Calculated properties

We ran rev-vdW-DF2 on an ordered monolayer of the thiol C6HF5S (R-SH → RS* + ½ H2, R = pentafluorophenyl) on clean Cu(111) single-crystal surface (3.64 molecules per square nanometre, with 2 in the computational cell) (remark: not checked against measurements; without the metal adatoms that real thiolates bind) and found that its average reaction energy per adsorbate (uncoated surface and gas as reference, negative = favourable) is -1.27 eV and its grafting energy per unit area from the vapour onto the ungrafted surface (negative = favourable) is -4.6 eV/nm².
We ran optB88-vdW on rev-vdW-DF2 geometries on an ordered monolayer of the thiol C8H18S (R-SH → RS* + ½ H2, R = octyl) on bare Ir(111) (4.49 molecules per nm², 2 per cell) (remark: not checked against measurements; a thicker slab probably binds a little more strongly) and found that its average reaction energy per adsorbate (uncoated surface and gas as reference, negative = favourable) is -2.52 eV.
We ran rev-vdW-DF2 on an ordered monolayer of the alcohol C18H38O (R-OH → RO* + H*, R = octadecyl, H* on a surface anion) on bare m-HfO₂(001) surface (3.79 molecules per square nanometre, with 1 in the computational cell) (remark: not checked against measurements) and found that its average reaction energy per adsorbate (uncoated surface and gas as reference, negative = favourable) is -3.56 eV and its grafting energy per unit area from the vapour onto the ungrafted surface (negative = favourable) is -13.5 eV/nm².
When an ordered monolayer of the alkene C6H12 (Si-H* + R-CH=CH2 → Si-CH2CH2R*, R = butyl) on Si(111) with a full monolayer of atomic H in atop positions (5.21 molecules per square nanometre, with 2 in the computational cell) is calculated with r2SCAN+rVV10 on rev-vdW-DF2 geometries (remark: not checked against measurements), the average reaction energy per adsorbate (uncoated surface and gas as reference, negative = favourable) is -1.46 eV.
When an ordered monolayer of the sulfonic acid C8H18O3S (R-SO3H → RSO3* + ½ H2, R = octyl) on clean W(110) single-crystal surface (3.54 molecules per square nanometre, with 1 in the computational cell) is calculated with rev-vdW-DF2 (remark: not checked against measurements), the average reaction energy per adsorbate (uncoated surface and gas as reference, negative = favourable) is -2.94 eV, the grafting energy per unit area from the vapour onto the ungrafted surface (negative = favourable) is -10.4 eV/nm² and the work function of the surface without the monolayer is 5.11 eV.
When an ordered monolayer of the phosphonic acid C10H6F17O3P (R-PO(OH)2 → RPO3H* + H*, R = 1H,1H,2H,2H-perfluorodecyl, H* on a surface anion) on bare (101) surface of anatase TiO₂ (2.07 molecules per square nanometre, with 2 in the computational cell) is calculated with r2SCAN+rVV10 on rev-vdW-DF2 geometries (remark: not checked against measurements), the average reaction energy per adsorbate (uncoated surface and gas as reference, negative = favourable) is -3.06 eV.
We ran r2SCAN+rVV10 on rev-vdW-DF2 geometries on an ordered monolayer of the alcohol C4H10O (R-OH → RO* + H*, R = butyl, H* on a surface anion) on α-Al₂O₃ (surface orientation (0001), no adsorbates) (3.41 molecules per square nanometre, with 2 in the computational cell) (remark: not checked against measurements; protons moved, so the layer isn't quite the equation's product; a surface atom has sunk, which raises the work function, and another form may be as low) and found that its average reaction energy per adsorbate (uncoated surface and gas as reference, negative = favourable) is -2.23 eV.
We ran r2SCAN+rVV10 on rev-vdW-DF2 geometries on an ordered monolayer of the silanetriol C4H12O3Si (O-H* + R-Si(OH)3 → O-Si(OH)2R* + H2O, R = butyl) on α-quartz SiO₂(0001) surface with a geminal silanol density of 9.7 nm⁻² (4.87 molecules per square nanometre, with 1 in the computational cell) (remark: not checked against measurements; the silanes aren't cross-linked; includes a rearrangement of the surface) and found that its average reaction energy per adsorbate (uncoated surface and gas as reference, negative = favourable) is -0.81 eV.
We ran rev-vdW-DF2 on an ordered monolayer of the sulfonic acid C4H10O3S (R-SO3H → RSO3* + H*, R = butyl, H* on a surface anion) on bare m-WO₃(001) surface (3.69 molecules per square nanometre, with 2 in the computational cell) (remark: not checked against measurements; protons moved, so the layer isn't quite the equation's product) and found that its average reaction energy per adsorbate (uncoated surface and gas as reference, negative = favourable) is -1.57 eV and its grafting energy per unit area from the vapour onto the ungrafted surface (negative = favourable) is -5.8 eV/nm².
When an ordered monolayer of the thiol C8H18S (R-SH → RS* + ½ H2, R = octyl) on bare TiN(100) (3.74 molecules per nm², 1 per cell) is calculated with r2SCAN+rVV10 on rev-vdW-DF2 geometries (remark: not checked against measurements), the average reaction energy per adsorbate (uncoated surface and gas as reference, negative = favourable) is -1.90 eV and the work function of the surface without the monolayer is 2.79 eV.
When an ordered monolayer of the thiol C12H26S (R-SH → RS* + ½ H2, R = dodecyl) on clean Rh(111) single-crystal surface (4.6 molecules per square nanometre, with 2 in the computational cell) is calculated with rev-vdW-DF2 (remark: not checked against measurements), the average reaction energy per adsorbate (uncoated surface and gas as reference, negative = favourable) is -2.92 eV, the grafting energy per unit area from the vapour onto the ungrafted surface (negative = favourable) is -13.4 eV/nm² and the work function of the surface without the monolayer is 5.46 eV.
We ran rev-vdW-DF2 on an ordered monolayer of the thiol C11H22S (R-SH → RS* + ½ H2, R = undec-10-enyl) on clean Ru(0001) single-crystal surface (4.54 molecules per square nanometre, with 2 in the computational cell) (remark: not checked against measurements) and found that its average reaction energy per adsorbate (uncoated surface and gas as reference, negative = favourable) is -2.99 eV, its grafting energy per unit area from the vapour onto the ungrafted surface (negative = favourable) is -13.6 eV/nm² and its work function of the surface without the monolayer is 5.34 eV.